Computed values

| compound | symmetry | system | theory | remark | result |
|---|---|---|---|---|---|
| AuSbO3 | #12 | substitutional Sn on the Sb site (SnSb), in equilibrium with the phases into which the crystal would decompose | r2SCAN with HSE06 band edges | further charges may be stable; The perfect crystal gains by a distortion that a defect or a carrier set off in another calculation, so it is probably unstable at 0 K, and these numbers are for the undistorted form | ΔHf (EF = E_VBM + Eg/2) 0.37 eV |
| yttrium gold sulfide (YAuS2) | #166 | substitutional Cr on the Y site (CrY) | DD-RSH-CAM | - | (-/0) defect level below the bottom of the conduction band 1.32 eV |
| InNbO4 | C2/m | Nb vacancy | r2SCAN with HSE06 band edges | - | N_unpaired (q = +3) 2 |
| Ca-Pt-Ga compound Ca4PtGa | #15 | - | r2SCAN | - | zz component of the Pt electric-field-gradient tensor in its principal axis system -18.0 ×10²¹ V/m²; EFG asymmetry (Pt) 0.71 |
| Ba-Sr-Pd compound Ba4Sr2Pd | #12 | - | r2SCAN | - | zz component of the Sr electric-field-gradient tensor in its principal axis system -3.57 ×10²¹ V/m²; EFG asymmetry (Sr) 0.22; absolute value of eQV_zz/h at the strontium nucleus 26.3 MHz; Sr NQR frequency ν_NQR (highest line) 4.37 MHz; zz component of the Pd electric-field-gradient tensor in its principal axis system -3.35 ×10²¹ V/m²; EFG asymmetry (Pd) 0.66 |
| titanium tin oxide (TiSn2O4) | #135 | - | r2SCAN | - | polaronic electron mass 3.6 m₀; m* (hole polaron) 1.9 m₀ |
| Pd-Cu-Ag-Au compound Pd2Cu2AgAu2 | #12 | - | r2SCAN | - | absolute value of eQV_zz/h at the gold nucleus 76.2 MHz; Au NQR frequency ν_NQR (highest line) 38.5 MHz |
| mercury chromium selenide (HgCr5Se8) | #12 | - | r2SCAN | - | zz component of the Hg electric-field-gradient tensor in its principal axis system 3.05 ×10²¹ V/m²; EFG asymmetry (Hg) 0.01; absolute value of eQV_zz/h at the mercury nucleus 28.6 MHz; Hg NQR frequency ν_NQR (highest line) 14.3 MHz |
| lanthanum europium vanadium oxide (LaEu3V4O16) | #21 | - | r2SCAN | - | occupation n_4f per Eu atom 6.1; band center ε_4f − E_VBM of occupied Eu states -0.91 eV; occupation n_3d per V atom 2.9; band center ε_3d − E_VBM of occupied V states -3.10 eV; occupation n_2p per O atom 4.7; band center ε_2p − E_VBM of occupied O states -2.05 eV |
| Cs2SrNpO6 | Fm-3m | - | HSE06 | - | calculated energy gap 0.2 eV |
| Tl3OsCl7 | Cm | 189Os Mössbauer spectrum | r2SCAN+rVV10 | - | quadrupolar coupling constant at the Os nucleus 25.39 mm/s; zz component of the Os electric-field-gradient tensor in its principal axis system 35.6 ×10²¹ V/m²; EFG asymmetry (Os) 0.07 |
| V-Co-Ga compound VCo6Ga | #123 | - | r2SCAN with spin–orbit coupling | - | magnetocrystalline anisotropy K 0.66 MJ/m³; anisotropy energy E_ani 0.053 meV per magnetic atom; μ₀H_a 1.9 T; hardness parameter κ 1.04; theoretical (BH)_max 153 kJ/m³ |
| a-SiN1.333 | - | substitutional Co on the Si site (CoSi), mean over sites | HSE06 | this method missed its lab check in oxides; a learned potential made the glass; only 2 of 6 sites gave a value | vertical transition level (-2 → -3) relative to the valence band maximum 5.07 eV; vertical defect level below Ec, charge state -2 to -3 -0.77 eV |
| La4FeZn | C2/c | - | r2SCAN | - | mean spins by Hirshfeld partitioning (Fe) 2.05 μB |
| KFeIO6 | #149 | - | r2SCAN | - | E_above_hull 5 meV/atom |
| CaIrPtAl2 | P4/nmm | - | r2SCAN | - | absolute value of eQV_zz/h at the iridium nucleus 607 MHz; Ir NQR frequency ν_NQR (highest line) 303 MHz; zz component of the Pt electric-field-gradient tensor in its principal axis system -5.13 ×10²¹ V/m²; EFG asymmetry (Pt) 0.00 |
| gold tin iridium selenide (AuSnIrSe3) | #63 | Au-197 Moessbauer spectrometry | r2SCAN | - | quadrupole splitting ΔEQ of Au -3.13 mm/s; zz component of the Au electric-field-gradient tensor in its principal axis system -26.5 ×10²¹ V/m²; EFG asymmetry (Au) 0.85 |
| Ca5Sb2P | #62 | - | r2SCAN+rVV10 | - | mean atomic volume 28 Å^3/atom |
| barium gold arsenide (Ba2AuAs3) | #69 | Au-197 Moessbauer spectrometry | r2SCAN+rVV10 | - | quadrupole splitting ΔEQ of Au 3.73 mm/s; zz component of the Au electric-field-gradient tensor in its principal axis system 32.0 ×10²¹ V/m²; EFG asymmetry (Au) 0.79 |
| manganese platinum germanide (Mn2PtGe) | #123 | - | r2SCAN | - | zz component of the Pt electric-field-gradient tensor in its principal axis system -12.0 ×10²¹ V/m²; EFG asymmetry (Pt) 0.27 |
| InGaO3(11-20) deposited on PbS(100) | - | - | r2SCAN+rVV10 with HSE06 band edges | - | conduction band offset ΔEc (positive if lower in PbS) 0.55 eV |
| barium lanthanum tantalum oxide (Ba2LaTaO6) | #14 | Ba-on-La antisite (BaLa), in the growth that favours it most | r2SCAN with HSE06 band edges | further charges may be stable | ΔHf (EF = E_VBM + Eg/2) -0.26 eV |
| amorphous Sb24Te76 | - | - | r2SCAN | - | static dielectric constant ε0 35.903 |
| Ca-Co-In compound CaCo2In3 | #63 | - | r2SCAN with spin–orbit coupling | - | orbital moment of Ca for c-axis magnetisation -0.002 μB; orbital moment μL of Ca for spins parallel to the a axis -0.001 μB |